Compound & Symmetry & System & Method & Result \\
\hline
rhombohedral InGa₄Al₂As₇ & R3m, #160 & neutral vacancy on the arsenic sublattice (V_As) (site 3 of 7), 42-atom cell, from the pure elements & SevenNet-0 (machine-learned potential) & formation energy 3.37 eV \\
Pd2Au2Al & I4/mmm & Zn substituting for Al, 1 in 5 & DFT-PBEsol & substitution energy 0.84 eV \\